Computed values

V10Mn (C2/m), (100) surface, 13.7 Å film by HSE06 → E_vac − E_F 3.9 eV
monoclinic Ti9In2Pd16 (No. 12), well-separated dopants by PET-MAD-S 1.6 (machine-learned potential) → binding energy E_b of the defect pair (negative for attraction) -0.012 eV
SrCa8Bi6 (R-3), (0001) surface, 14.5 Å film by vdW-DF3-opt1 → electron affinity 2.7 eV
tetragonal YZr2Pt9 (No. 123), hafnium dopant on a zirconium site, substitution level 1/4 by HSE06 → N(E) within ~0.4 eV of E_F 0.284 states/eV per atom